According to HSE06 on r2SCAN geometries, an O atom (bonded to 2 In, 1 Ga and 1 Zn; to 1 In, 1 Ga and 2 Zn without the defect; 2.43 Å from the defect) at an O vacancy (charge +2; the missing O was bonded to 2 In and 1 Zn; nearest metals In at 2.0 Å, In at 2.1 Å, Zn at 2.3 Å, Ga at 3.1 Å and Zn at 3.2 Å) in low-density amorphous InGaZnO<sub>4</sub> (5.24 g/cm³) (remark: such values missed their lab check; a learned potential made the glass; includes a lasting rearrangement of the glass) has a nuclear quadrupole coupling constant C_Q of ¹⁷O of -3.59 MHz.
At the HSE06 level, a boron-for-yttrium substitution (B<sub>Y</sub>) in YAG (yttrium aluminum garnet) (Ia-3d) shows a PL band width W(300 K) for electron capture by the +1 state of 0.79 eV.